DFT results

According to HSE06 on r²SCAN+rVV10 geometries, rock salt-type GaN:Mg,Nb (25% Mg, 12.5% Nb, relative to all cations) (cell and ions relaxed to zero stress, single Ga30Mg12Nb6N48 SQS cell) (remark: the same calculation in r2SCAN+rVV10 missed its lab check) has an energy referenced to the wurtzite polymorph of 441.6 meV per formula unit.
At the HSE06 on r²SCAN+rVV10 geometries level, layered hexagonal phase of GaN with a boron cation fraction of 4.17%, constrained to stay flat (cell and ions relaxed to zero stress, single Ga46B2N48 SQS cell) (remark: not checked against measurements) shows an energy referenced to the wurtzite polymorph of 469.1 meV per formula unit.
According to PBEsol, layered hexagonal (held flat) Al0.67Sc0.33N with Y on 12.5% of the cation sites (stress-free, one quasi-random Al26Sc16Y6N48 cell) (remark: not checked against measurements) has an energy referenced to the wurtzite polymorph of 59.6 meV per formula unit.
At the r²SCAN+rVV10 level, cubic zinc-blende AlN with 16.7% of the cations substituted by Mg and 16.7% by Hf (cell and ions relaxed to zero stress, single Al32Mg8Hf8N48 SQS cell) (remark: not checked against measurements) shows an energy referenced to the wurtzite polymorph of 58.7 meV per formula unit.